Simulation summary

At the r²SCAN level, NaHF2 (R-3m) shows a hole eff. mass (ab plane) of 9.1 m0 and a hole mass parallel to the c-axis of 3.4 m0.
At the r2SCAN+rVV10 level, monoclinic AgAlBa2S4 (P21/c) shows a hole effective mass along b of 0.50 m0, a hole effective mass mh* at 5° from [001] of 2.2 m0 and a hole effective mass at 5° from the normal to the bc plane of 11 m0.
At the r2SCAN+U level, monoclinic Li4O6TaV (C2) shows a hole effective mass along b of 18 m0, an effective hole mass 11° away from the [101] direction of 21 m0 and an effective hole mass 11° away from the [10−1] direction of 37 m0.
According to r2SCAN+rVV10, orthorhombic AsAu2CsSe4 (I222) has a hole effective mass along b of 0.48 m0, a hole mass parallel to the c-axis of 0.62 m0 and a hole effective mass along a of 2.2 m0.
At the r2SCAN+rVV10 level, monoclinic ErK2NdTe4 (P2/m) shows a hole effective mass along a of 0.38 m0, a hole effective mass along b of 0.38 m0 and a mh* (⊥ ab plane) of 2.1 m0.
At the r2SCAN+U level, Mg3Mn5O4(BO3)4 (P1) shows a hole effective mass along a of 2.5 m0 and a hole effective mass along b of 11 m0.
According to r2SCAN+U+rVV10, orthorhombic Br8MnPb3 (C222) has a hole mass parallel to the c-axis of 0.27 m0, a hole effective mass along a of 0.28 m0 and a hole effective mass along b of 10 m0.
At the r2SCAN+U level, tetragonal ClCs2I5U (I4mm) shows a hole eff. mass (ab plane) of 5.3 m0.
At the r²SCAN level, orthorhombic BrCsCuF2 (Cmcm) shows a hole effective mass along a of 0.68 m0 and a hole mass parallel to the c-axis of 0.75 m0.
According to r2SCAN+U, orthorhombic CaO8P2U (Pnma) has a hole effective mass along b of 18 m0.
At the r²SCAN level, trigonal SrCmIO6 (P-31c) shows a hole eff. mass (ab plane) of 8.4 m0.
At the r²SCAN level, LiSmO2 (P21/c) shows a hole effective mass at 39° from the normal to the bc plane of 0.76 m0, a hole effective mass mh* at 39° from [001] of 2.4 m0 and a hole effective mass along b of 7.1 m0.